Simulation summary

r2SCAN + SOC predicts that holes in Ba2MgS3 [Pnma] has an absolute Seebeck coefficient S(T = 300 K) at doping level N = 1e+18 cm⁻³ of 544 uV/K, an absolute Seebeck coefficient S(T = 300 K) at doping level N = 1e+19 cm⁻³ of 348 uV/K, an absolute Seebeck coefficient S(T = 300 K) at doping level N = 1e+20 cm⁻³ of 174 uV/K and an absolute Seebeck coefficient S(T = 300 K) at doping level N = 1e+21 cm⁻³ of 57 uV/K.